cubic Dy2O3, F dopant on an O site (FO)
functional: HSE06 hybrid DFT
remark: this method missed its lab check on levels
photoluminescence linewidth at room temperature for recombination of a valence-band hole with the defect in charge state 0: 0.65 eV

bixbyite In2O3 in Ia-3, interstitial Ag
functional: DD-RSH-CAM
remark: a lower state may be missing; this method missed its lab check on levels
emission FWHM at room temperature for electron capture in charge state +2: 0.62 eV

ZnInGaO4 in R3m, Pt on Ga's site
functional: DD-RSH-CAM
emission FWHM at room temperature for electron capture in charge state +1: 0.72 eV

4H-SiC in P6_3mc, #186, Be dopant on a Si site (BeSi), at the 2b Wyckoff position with 4 C nearest neighbours, average distance 1.89 Å
functional: HSE06 hybrid DFT
remark: may be too deep; a lower state may be missing
emission FWHM at room temperature for electron capture in charge state -1: 0.55 eV

zinc-blende AlP, Ta dopant on an Al site (TaAl)
functional: HSE06 hybrid DFT
photoluminescence linewidth at room temperature for recombination of a valence-band hole with the defect in charge state 0: 0.25 eV

ZrO2 in P4_2/nmc, #137, Li in an interstitial position (Li_i)
functional: DD-RSH-CAM
remark: a lower state may be missing; this method missed its lab check on levels
photoluminescence linewidth at room temperature for recombination of a valence-band hole with the defect in charge state 0: 0.66 eV

YAl3N4 in Cm, #8, Ta dopant on an Al site (TaAl), ordered compound, not a random alloy, Wyckoff site 2a, 4 × N at d_avg = 1.95 Å
functional: HSE06 hybrid DFT
photoluminescence linewidth at room temperature for recombination of a valence-band hole with the defect in charge state +1: 0.63 eV

sinoite (Si2ON2), B dopant on an O site (BO)
functional: HSE06 hybrid DFT
photoluminescence linewidth at room temperature for recombination of a valence-band hole with the defect in charge state -1: 0.66 eV

ScAl7N8 in Cm, #8, Ti dopant on an Al site (TiAl), ordered compound, not a random alloy, Wyckoff site 2a, 4 × N at d_avg = 1.91 Å
functional: DD-RSH-CAM
remark: this method missed its lab check on levels
photoluminescence linewidth at room temperature for recombination of a valence-band hole with the defect in charge state 0: 0.69 eV

α-Al2O3 in R-3c, C on Al's site
functional: DD-RSH-CAM
remark: this method missed its lab check on levels
photoluminescence linewidth at room temperature for recombination of a valence-band hole with the defect in charge state 0: 1.20 eV

bixbyite Sc2O3, W dopant on a Sc site (WSc), 8a site, CN = 6 (O), d_avg = 2.12 Å
functional: HSE06 hybrid DFT
emission FWHM at room temperature for electron capture in charge state +3: 0.73 eV

zeta-Nb2O5, Gd dopant on a Nb site (GdNb)
functional: DD-RSH-CAM
emission FWHM at room temperature for electron capture in charge state -1: 0.83 eV

cubic diamond (C), Se on a lattice site (SeC)
functional: DD-RSH-CAM
photoluminescence linewidth at room temperature for recombination of a valence-band hole with the defect in charge state +1: 0.59 eV

cubic GaP, Ge dopant on a P site (GeP)
functional: DD-RSH-CAM
remark: this method missed its lab check on levels
emission FWHM at room temperature for electron capture in charge state 0: 0.28 eV

rutile (TiO2), Ni in an interstitial position (Ni_i)
functional: DD-RSH-CAM
remark: a lower state may be missing; this method missed its lab check on levels
emission FWHM at room temperature for electron capture in charge state +3: 0.78 eV

cubic Y2O3 in Ia-3, Ce on Y's site, on the 8a site with 6 O neighbours at a mean 2.28 Å
functional: DD-RSH-CAM
remark: not checked against measurements
photoluminescence linewidth at room temperature for recombination of a valence-band hole with the defect in charge state 0: 0.78 eV